First-principles data

1. TaInO4 [Cmmm, #65]: HISS calculated min. direct gap 5.090 eV
2. Tl2MgS4 [R-3m, #166], constrained to the MgTl2Se4 lattice: r²SCAN+D3(BJ) min. optical phonon freq. at Γ (imag. as negative) 19.02 1/cm
3. AlZn2Mn3 [Cmmm, #65]: PBEsol compression modulus 133 GPa
4. Ir2Ti6TaHf3 [R3m, #160]: r²SCAN+rVV10 N(E) within ~0.4 eV of EF 1.095 states/eV per atom
5. LiSe5S3 [P1, #1]: rVV10 mass per unit volume 3.772 g/cc, mean nearest-neighbour distance 2.163 Å, length of lattice vector a 5.383 Å, cell parameter along the b axis 6.669 Å, cell parameter along the c axis 6.767 Å, avg. NN distance (Se) 2.148 Å
6. Zr3N [P6322, #182]: PBEsol min. optical phonon freq. at Γ (imag. as negative) 94.96 1/cm
7. Sn2Cd3Te5 [C2/m, #12]: LDA N(E) within ~0.2 eV of EF 0.224 states/eV per atom
8. Ga2S2Se [Cc, #9]: PBEsol atomic volume 22.6 Å³/atom